LAK on r²SCAN geometries run on amorphous InGaZnO₄ cooled from the melt at 3 K/ps, O atom (bonded to 1 In and 2 Zn; 3.77 Å from the defect) at an O vacancy (charge 0; the missing O was bonded to 1 In, 1 Ga and 2 Zn; nearest metals Zn at 1.7 Å, Ga at 1.8 Å, Zn at 2.3 Å, In at 2.4 Å and Zn at 2.9 Å) (remark: such values missed their lab check; a learned potential made the glass) finished: ¹⁷O quadrupolar coupling constant C_Q = 3.24 MHz